Simulation summary

[HSE06 ΔSCF] HfO2 on GaAs(110), As atom (bonded to 3 Ga at 2.42 to 2.46 Å; 0.0 Å from the defect's centre; 0.7 Å into the GaAs from the interface) at an As dangling bond (backed by three Ga) (charge -1; 0.7 Å into the GaAs from the interface) in a stack (remark: atoms' shifts narrowly missed their lab check; one small model of the interface): As 3d core-level shift relative to the mean binding energy inside defect-free GaAs = -0.77 eV
[PBEsol ΔSCF on r2SCAN geometries] zinc-blende CdTe, (In_Cd–As_Te) defect complex, charge 0, atom: As with 1 In at 2.59 Å and 3 Cd at 2.62 to 2.63 Å, part of the defect (remark: such values missed their lab check): As 3d core-level shift with respect to As_Te in the -1 charge state = 0.59 eV
[PBEsol ΔSCF on r2SCAN geometries] cubic AlAs, (V_As–Be_Al) defect complex, charge +2, atom: As with 1 Be at 2.21 Å and 3 Al at 2.45 to 2.48 Å, 2.2 Å from the defect (remark: such values missed their lab check; one k-point can split like atoms by about 0.3 eV): binding-energy shift of the As 3d photoemission peak from its position in the defect-free material = 0.39 eV
[r2SCAN ΔSCF] zinc-blende GaAs (F-43m), (Li_i–Zn_Ga) defect complex, charge 0, atom: As with 3 Ga at 2.45 to 2.47 Å, 1 Li at 2.46 Å and 1 Zn at 2.50 Å, 2.5 Å from the defect (remark: such values missed their lab check; one k-point can split like atoms by about 0.3 eV): binding-energy shift of the As 3d photoemission peak from its position in the defect-free material = -0.14 eV, As 3d initial-state CLS vs. defect-free bulk = -0.15 eV, final-state contribution to the As 3d core-level shift relative to the perfect crystal = 0.01 eV
[r2SCAN ΔSCF on HSE06 geometries] Al2O3/As-terminated In0.5Ga0.5As(001), As atom (bonded to 1 H at 1.52 Å, 1 Ga at 2.50 Å and 1 In at 2.65 Å; bonded to the added H; 0.8 Å into the In0.5Ga0.5As from the interface) at a regular As-As bond with added 2 H (charge 0; 1.2 Å into the In0.5Ga0.5As from the interface) in a stack (remark: atoms' shifts narrowly missed their lab check; one small model of the interface; the alloy is an ordered stand-in; atoms move off their sites): defect-induced shift in the As 3d binding energy of the same atom = 0.09 eV
[HSE06 ΔSCF on r2SCAN geometries] diamond-cubic Ge (Fd-3m), As on Ge's site next to Sb on Ge's site, at the measured lattice, charge 0, atom: As with 5 Ge at 2.43 to 3.14 Å, part of the defect (remark: such values missed their lab check; one k-point can split like atoms by about 0.3 eV): As 3d core-level shift with respect to As_Ge in the +1 charge state = -1.25 eV